Simulation summary

trigonal InSiSe3 (P-31m, trigonal) was studied in r²SCAN + spin-orbit coupling, where its undoped conductivity over relaxation time (a, 900 K) equals 0.0039 ×10¹⁸ per Ω m s and its undoped conductivity over relaxation time (c, 900 K) equals 0.0036 ×10¹⁸ per Ω m s.
Within r²SCAN + spin-orbit coupling, Ca3LaP2N (Immm) (remark: The undoped crystal's own electrons and holes change the coefficient by 10 μV/K or more up to 10¹⁸ per cm³ at 900 K, and the second set's often at heavier doping and lower temperature too. Those values hang on the gap, and on giving electrons and holes the same relaxation time. r2SCAN usually makes a gap too narrow. HSE06 gives these bands a gap of 1.41 eV) is found to have a undoped conductivity over relaxation time (a, 600 K) of 0.0015 ×10¹⁸ per Ω m s, a undoped conductivity over relaxation time (a, 900 K) of 0.045 ×10¹⁸ per Ω m s, a undoped conductivity over relaxation time (b, 600 K) of 0.0017 ×10¹⁸ per Ω m s, a undoped conductivity over relaxation time (b, 900 K) of 0.058 ×10¹⁸ per Ω m s, a undoped conductivity over relaxation time (c, 600 K) of 0.00035 ×10¹⁸ per Ω m s and a undoped conductivity over relaxation time (c, 900 K) of 0.011 ×10¹⁸ per Ω m s.